First-principles data

PBEsol gives orthorhombic NbSi4Ti [F222] an electronic density of states near the Fermi level (within about 0.4 eV) of 0.269 states/eV per atom.
AM05 gives a P substitutional on N (PN) (site 1 of 2) in tetragonal Hf4N3 [I4/mmm] (16.7% P substitution) an electronic density of states near the Fermi level (within about 0.4 eV) of 0.453 states/eV per atom.
PBE gives Ti4PdPtNi2Si4 [Pm] an electronic density of states near the Fermi level (within about 0.4 eV) of 0.508 states/eV per atom and an enthalpy of mixing ΔH_mix from the Pmc21 end members Ti2PtNiSi2 and Ti2PdNiSi2 of -0.054 meV per atom.
LAK predicts that orthorhombic RhRu3 [Imm2] has an electronic density of states near the Fermi level (within about 0.4 eV) of 0.938 states/eV per atom.
LDA gives Ni substituting for Co in Fe7Co [Im-3m] (1 in 4) an electronic density of states near the Fermi level (within about 0.4 eV) of 1.128 states/eV per atom, a spin polarisation of the electronic states near the Fermi level of 7.42 %, a total spin moment per cell of 64.15 μ_B and a largest local magnetic moment (spin contribution) of 2.168 μ_B.
LDA gives a neutral C monovacancy (VC) in orthorhombic CSi5 [Imm2] (supercell of 30 atoms) (remark: doubtful: the average over energy may be far from the value at the Fermi level itself, and can even change the other way) an electronic density of states near the Fermi level (within about 0.4 eV) of 0.131 states/eV per atom.
LAK gives substitutional Ru (RuOs) in hexagonal Os [P6_3/mmc] (sublattice concentration 1/36) an electronic density of states near the Fermi level (within about 0.4 eV) of 0.548 states/eV per atom.
PBEsol gives a neutral C monovacancy (VC) (next to 2 Mo, 3 Ta and 1 W) in orthorhombic C4MoTa2W [Amm2] (supercell of 24 atoms) an electronic density of states near the Fermi level (within about 0.4 eV) of 0.473 states/eV per atom.
r2SCAN predicts that a two-dimensional crystal of Se2Ta has an electronic density of states near the Fermi level (within about 0.4 eV) of 0.480 states/eV per atom.
PBEsol predicts that tetragonal CoFe3Ni2 [P4/mmm] ((001) biaxial strain, ε∥ = +1%) has an electronic density of states near the Fermi level (within about 0.4 eV) of 0.989 states/eV per atom, a spin polarisation of the electronic states near the Fermi level of -45.35 % and a largest local magnetic moment (spin contribution) of 2.707 μ_B.
r2SCAN gives a neutral As monovacancy (VAs) (next to 4 Hf and 2 Mo) in orthorhombic As2HfMo [Imm2] (supercell of 36 atoms) an electronic density of states near the Fermi level (within about 0.4 eV) of 0.308 states/eV per atom.
PBE gives a Ti substitutional on Zr (TiZr) in tetragonal HfN2Zr [P4/mmm] (sublattice concentration 1/8) an electronic density of states near the Fermi level (within about 0.4 eV) of 0.323 states/eV per atom.